Calculated properties

r²SCAN predicts that C in an interstitial position in titanium(III) nitride (Fm-3m) (secondary low-energy C kick-out site at N, 1-fold N coordination, off-site N relaxation, 0.44 Å from nearest ideal N site) has a shortest carbon-nitrogen distance of 1.32 Å.